Simulation summary

We ran HSE06 on r²SCAN geometries on an O atom (bonded to 3 In and 1 Zn at 2.05 to 2.34 Å) in amorphous InGaZnO4 (cooled at 270 K/ps) (defect-free, quenched sample 7) (remark: such values missed their lab check; a learned potential made the glass) and found that its nuclear quadrupole coupling constant C_Q of ¹⁷O is 2.34 MHz. When an O atom (bonded to 1 In and 3 Zn; 3.12 Å from the defect) at an O vacancy holding one H (charge +1; as H on metal; the missing O was bonded to 1 In, 1 Ga and 2 Zn; nearest metals Zn at 2.0 Å, Zn at 2.0 Å, Ga at 2.2 Å, In at 2.9 Å and Zn at 3.1 Å) in amorphous In-Ga-Zn oxide (In:Ga:Zn = 2:1:2) is calculated with r2SCAN (remark: such values missed their lab check; a learned potential made the glass; includes a lasting rearrangement of the glass), the nuclear quadrupole coupling constant C_Q of ¹⁷O is -1.41 MHz and the quadrupolar asymmetry is 0.55.